DFT results

LAK ΔSCF on r2SCAN geometries run on a-InGaZnO4 at a low density of 4.75 g/cm³, In atom (neighbours O at 2.12, 2.15, 2.19 and 2.21 Å; H at 1.80 Å; nearest metal Ga at 3.31 Å; 1.8 Å from the defect) at an O vacancy holding one H (charge +1; as H on metal; the missing O was bonded to 1 In and 2 Ga; nearest metals In at 2.0 Å, Ga at 2.7 Å, Ga at 2.9 Å, Zn at 3.2 Å and Zn at 3.3 Å) (remark: not checked against measurements; a learned potential made the glass; includes a lasting rearrangement of the glass; without the cell's charged background, about 0.2 eV higher per unit of positive charge) finished: EB(In 3d) − ⟨EB(In 3d, defect-free film)⟩ = 0.07 eV